DFT results

## GaN, fluorine substituting for nitrogen paired with germanium substituting for gallium (F_N–Ge_Ga), ground-state configuration in each charge state
DFT-HSE06 results
remark: the pair may not be bound; not checked against measurements
change in defect formation energy at -1.5% volumetric strain under hydrostatic deformation, charge state +3, Fermi level at the VBM: 162 meV
change in defect formation energy at +1.5% volumetric strain under hydrostatic deformation, charge state +3, Fermi level at the VBM: -162 meV
change in defect formation energy at -2% biaxial strain in the (001) plane for charge state +3, with the Fermi level at the VBM: 528 meV
change in defect formation energy at +2% biaxial strain in the (001) plane for charge state +3, with the Fermi level at the VBM: -144 meV
change in defect formation energy at -1% strain under uniaxial stress along [100] for charge state +3, most favorable orientation, Fermi level at the VBM: 197 meV
change in defect formation energy at +1% strain under uniaxial stress along [100] for charge state +3, most favorable orientation, Fermi level at the VBM: 11 meV

## HfZrO4 (Pc), nitrogen substituting for oxygen paired with yttrium substituting for zirconium (N_O–Y_Zr), ordered alloy, lowest-energy configuration for each charge state
DFT-HSE06 results
remark: not checked against measurements
formation energy relative to the unstrained crystal at -1.5% hydrostatic volume strain, defect charge 0: 204 meV
formation energy relative to the unstrained crystal at +1.5% hydrostatic volume strain, defect charge 0: -198 meV
change in defect formation energy at -2% biaxial strain in the (001) plane for charge state 0: 277 meV
change in defect formation energy at +2% biaxial strain in the (001) plane for charge state 0: -269 meV
change in defect formation energy at -1% strain under uniaxial stress along [100], charge state 0: -39 meV
change in defect formation energy at +1% strain under uniaxial stress along [100], charge state 0: 34 meV

## zircon-type HfSiO4, lanthanum substituting for hafnium paired with an interstitial hydrogen atom (La_Hf–H_i), ground-state configuration in each charge state
DFT-HSE06 results
remark: not checked against measurements
formation energy relative to the unstrained crystal at -1.5% hydrostatic volume strain, defect charge 0: 422 meV
formation energy relative to the unstrained crystal at +1.5% hydrostatic volume strain, defect charge 0: -414 meV
change in defect formation energy at -2% biaxial strain in the (001) plane for charge state 0: 852 meV
change in defect formation energy at +2% biaxial strain in the (001) plane for charge state 0: -771 meV
change in defect formation energy at -1% strain under uniaxial stress along [100] for charge state 0, most favorable orientation: 162 meV
change in defect formation energy at +1% strain under uniaxial stress along [100] for charge state 0, most favorable orientation: -228 meV

## zinc-blende InP (F-43m), In on P's site, in its lowest form at each charge
DFT-HSE06 results
remark: the spin is unsure
formation energy relative to the unstrained crystal at -1.5% hydrostatic volume strain, defect charge 0: 126 meV
formation energy relative to the unstrained crystal at +1.5% hydrostatic volume strain, defect charge 0: -125 meV
ΔEf at -2% biaxial strain in the (001) plane, lowest-energy defect orientation, q = 0: 22 meV
ΔEf at +2% biaxial strain in the (001) plane, lowest-energy defect orientation, q = 0: -210 meV
change in defect formation energy at -1% strain under uniaxial stress along [110] for charge state 0, most favorable orientation: 18 meV
change in defect formation energy at +1% strain under uniaxial stress along [110] for charge state 0, most favorable orientation: -79 meV

## Si, substitutional selenium paired with substitutional selenium (Se_Si–Se_Si), ground-state configuration in each charge state
DFT-HSE06 results
change in defect formation energy at -1.5% volumetric strain under hydrostatic deformation, charge state +2, Fermi level at the VBM: 110 meV
change in defect formation energy at +1.5% volumetric strain under hydrostatic deformation, charge state +2, Fermi level at the VBM: -108 meV
E_f(ε) − E_f(0) for charge state q = +2 with EF at the VBM, biaxial strain ε = -2% in the (001) plane, most favorable orientation: 343 meV
E_f(ε) − E_f(0) for charge state q = +2 with EF at the VBM, biaxial strain ε = +2% in the (001) plane, most favorable orientation: 127 meV
change in defect formation energy at -1% strain under uniaxial stress along [110] for charge state +2, most favorable orientation, Fermi level at the VBM: 128 meV
change in defect formation energy at +1% strain under uniaxial stress along [110] for charge state +2, most favorable orientation, Fermi level at the VBM: -28 meV

## wurtzite ZnO (P63mc), Pb on Zn's site, in its lowest form at each charge
DFT-HSE06 results
remark: not checked against measurements
change in defect formation energy at -1.5% volumetric strain under hydrostatic deformation, charge state +1, Fermi level at the VBM: 191 meV
change in defect formation energy at +1.5% volumetric strain under hydrostatic deformation, charge state +1, Fermi level at the VBM: -184 meV
change in defect formation energy at -2% biaxial strain in the (001) plane for charge state +1, with the Fermi level at the VBM: 280 meV
change in defect formation energy at +2% biaxial strain in the (001) plane for charge state +1, with the Fermi level at the VBM: -308 meV
change in defect formation energy at -1% strain under uniaxial stress along [100], charge state +1, Fermi level at the VBM: 57 meV
change in defect formation energy at +1% strain under uniaxial stress along [100], charge state +1, Fermi level at the VBM: -27 meV

## zinc-blende ZnSe (F-43m), As on Se's site, in its lowest form at each charge
DFT-HSE06 results
remark: not checked against measurements
change in defect formation energy at -1.5% volumetric strain under hydrostatic deformation, charge state -1, Fermi level at the VBM: 3 meV
change in defect formation energy at +1.5% volumetric strain under hydrostatic deformation, charge state -1, Fermi level at the VBM: -4 meV
E_f(ε) − E_f(0) for charge state q = -1 with EF at the VBM, biaxial strain ε = -2% in the (001) plane, most favorable orientation: -56 meV
E_f(ε) − E_f(0) for charge state q = -1 with EF at the VBM, biaxial strain ε = +2% in the (001) plane, most favorable orientation: -103 meV
change in defect formation energy at -1% strain under uniaxial stress along [110] for charge state -1, most favorable orientation, Fermi level at the VBM: -44 meV
change in defect formation energy at +1% strain under uniaxial stress along [110] for charge state -1, most favorable orientation, Fermi level at the VBM: -26 meV

## zinc-blende GaAs (F-43m), Ta on Ga's site, in its lowest form at each charge
DFT-HSE06 results
change in defect formation energy at -1.5% volumetric strain under hydrostatic deformation, charge state +1, Fermi level at the VBM: 61 meV
change in defect formation energy at +1.5% volumetric strain under hydrostatic deformation, charge state +1, Fermi level at the VBM: -58 meV
E_f(ε) − E_f(0) for charge state q = +1 with EF at the VBM, biaxial strain ε = -2% in the (001) plane, most favorable orientation: 117 meV
E_f(ε) − E_f(0) for charge state q = +1 with EF at the VBM, biaxial strain ε = +2% in the (001) plane, most favorable orientation: 5 meV
change in defect formation energy at -1% strain under uniaxial stress along [110] for charge state +1, most favorable orientation, Fermi level at the VBM: 68 meV
change in defect formation energy at +1% strain under uniaxial stress along [110] for charge state +1, most favorable orientation, Fermi level at the VBM: 4 meV

## GaP, iridium substituting for gallium (Ir_Ga), ground-state configuration in each charge state
DFT-HSE06 results
remark: the spin is unsure; not checked against measurements
formation energy relative to the unstrained crystal at -1.5% hydrostatic volume strain, defect charge 0: -45 meV
formation energy relative to the unstrained crystal at +1.5% hydrostatic volume strain, defect charge 0: 44 meV
ΔEf at -2% biaxial strain in the (001) plane, lowest-energy defect orientation, q = 0: -224 meV
ΔEf at +2% biaxial strain in the (001) plane, lowest-energy defect orientation, q = 0: -90 meV
change in defect formation energy at -1% strain under uniaxial stress along [110] for charge state 0, most favorable orientation: -47 meV
change in defect formation energy at +1% strain under uniaxial stress along [110] for charge state 0, most favorable orientation: -89 meV

## m-HfO2, zirconium substituting for hafnium paired with an interstitial copper atom (Zr_Hf–Cu_i), ground-state configuration in each charge state
DFT-HSE06 results
remark: not checked against measurements
change in defect formation energy at -1.5% volumetric strain under hydrostatic deformation, charge state +1, Fermi level at the VBM: 117 meV
change in defect formation energy at +1.5% volumetric strain under hydrostatic deformation, charge state +1, Fermi level at the VBM: -135 meV
change in defect formation energy at -2% biaxial strain in the (001) plane for charge state +1, with the Fermi level at the VBM: 160 meV
change in defect formation energy at +2% biaxial strain in the (001) plane for charge state +1, with the Fermi level at the VBM: -232 meV
change in defect formation energy at -1% strain under uniaxial stress along [100], charge state +1, Fermi level at the VBM: 11 meV
change in defect formation energy at +1% strain under uniaxial stress along [100], charge state +1, Fermi level at the VBM: -13 meV

## 4H-SiC, magnesium substituting for silicon paired with magnesium substituting for silicon (Mg_Si–Mg_Si), ground-state configuration in each charge state
DFT-HSE06 results
remark: the spin is unsure; not checked against measurements
change in defect formation energy at -1.5% volumetric strain under hydrostatic deformation, charge state -1, Fermi level at the VBM: 332 meV
change in defect formation energy at +1.5% volumetric strain under hydrostatic deformation, charge state -1, Fermi level at the VBM: -331 meV
change in defect formation energy at -2% biaxial strain in the (001) plane for charge state -1, with the Fermi level at the VBM: 698 meV
change in defect formation energy at +2% biaxial strain in the (001) plane for charge state -1, with the Fermi level at the VBM: -974 meV
change in defect formation energy at -1% strain under uniaxial stress along [100] for charge state -1, most favorable orientation, Fermi level at the VBM: 58 meV
change in defect formation energy at +1% strain under uniaxial stress along [100] for charge state -1, most favorable orientation, Fermi level at the VBM: -233 meV

## cubic BAs, silicon substituting for arsenic paired with silicon substituting for boron (Si_As–Si_B), ground-state configuration in each charge state
DFT-HSE06 results
remark: not checked against measurements
formation energy relative to the unstrained crystal at -1.5% hydrostatic volume strain, defect charge 0: 159 meV
formation energy relative to the unstrained crystal at +1.5% hydrostatic volume strain, defect charge 0: -154 meV
ΔEf at -2% biaxial strain in the (001) plane, lowest-energy defect orientation, q = 0: 323 meV
ΔEf at +2% biaxial strain in the (001) plane, lowest-energy defect orientation, q = 0: -313 meV
change in defect formation energy at -1% strain under uniaxial stress along [110] for charge state 0, most favorable orientation: 75 meV
change in defect formation energy at +1% strain under uniaxial stress along [110] for charge state 0, most favorable orientation: -81 meV

## zinc-blende CdTe (F-43m), vacancy of Te next to a vacancy of Te, in its lowest form at each charge
DFT-HSE06 results
remark: not checked against measurements
formation energy relative to the unstrained crystal at -1.5% hydrostatic volume strain, defect charge 0: -137 meV
formation energy relative to the unstrained crystal at +1.5% hydrostatic volume strain, defect charge 0: 95 meV
ΔEf at -2% biaxial strain in the (001) plane, lowest-energy defect orientation, q = 0: -227 meV
ΔEf at +2% biaxial strain in the (001) plane, lowest-energy defect orientation, q = 0: 31 meV
change in defect formation energy at -1% strain under uniaxial stress along [110] for charge state 0, most favorable orientation: -76 meV
change in defect formation energy at +1% strain under uniaxial stress along [110] for charge state 0, most favorable orientation: 3 meV

## monoclinic Ga2O3, iron substituting for gallium paired with hafnium substituting for gallium (Fe_Ga–Hf_Ga), ground-state configuration in each charge state
DFT-HSE06 results
remark: the supercell may bias an open shell's anisotropy; not checked against measurements
formation energy relative to the unstrained crystal at -1.5% hydrostatic volume strain, defect charge 0: 214 meV
formation energy relative to the unstrained crystal at +1.5% hydrostatic volume strain, defect charge 0: -210 meV
change in defect formation energy at -2% biaxial strain in the (001) plane for charge state 0: 342 meV
change in defect formation energy at +2% biaxial strain in the (001) plane for charge state 0: -377 meV
change in defect formation energy at -1% strain under uniaxial stress along [100], charge state 0: 42 meV
change in defect formation energy at +1% strain under uniaxial stress along [100], charge state 0: -41 meV

## rutile GeO2 (P4_2/mnm), gallium substituting for germanium paired with antimony substituting for germanium (Ga_Ge–Sb_Ge), ground-state configuration in each charge state
DFT-HSE06 results
remark: not checked against measurements
formation energy relative to the unstrained crystal at -1.5% hydrostatic volume strain, defect charge 0: 210 meV
formation energy relative to the unstrained crystal at +1.5% hydrostatic volume strain, defect charge 0: -200 meV
change in defect formation energy at -2% biaxial strain in the (001) plane for charge state 0: 323 meV
change in defect formation energy at +2% biaxial strain in the (001) plane for charge state 0: -248 meV
change in defect formation energy at -1% strain under uniaxial stress along [100], charge state 0: 38 meV
change in defect formation energy at +1% strain under uniaxial stress along [100], charge state 0: -40 meV

## alpha-quartz SiO2 (P3221), B on Si's site next to interstitial K, in its lowest form at each charge
DFT-HSE06 results
remark: the supercell may bias an open shell's anisotropy; not checked against measurements
change in defect formation energy at -1.5% volumetric strain under hydrostatic deformation, charge state +1, Fermi level at the VBM: 106 meV
change in defect formation energy at +1.5% volumetric strain under hydrostatic deformation, charge state +1, Fermi level at the VBM: -98 meV
change in defect formation energy at -2% biaxial strain in the (001) plane for charge state +1, with the Fermi level at the VBM: 262 meV
change in defect formation energy at -1% strain under uniaxial stress along [100] for charge state +1, most favorable orientation, Fermi level at the VBM: -4 meV
change in defect formation energy at +1% strain under uniaxial stress along [100] for charge state +1, most favorable orientation, Fermi level at the VBM: -100 meV